NiIrY2 (Amm2), (010) face, 7.7 Å thick film by HSE12s → E_vac − EF 3.22 eV
Al3Fe2Mn, (101)-oriented film, ~8 Å slab cut parallel to {310} of the cubic parent structure, with Cd occupying the outermost Al sites by GGA-PBEsol → density of electronic states g(E) within roughly 0.2 eV on either side of the Fermi level 0.926 states/eV per atom, maximum site-projected spin moment 3.043 Bohr magnetons